DFT results

1. Mg5 S1 Te4 in I-4m2, #119, start: r²SCAN: GW (G₀W₀@r2SCAN) calculated band-gap energy 3.93 eV
2. In1 Ir1 Zn1(111) in Pmmm, #47: DFT (r2SCAN) surface formation energy 1.27 J/m2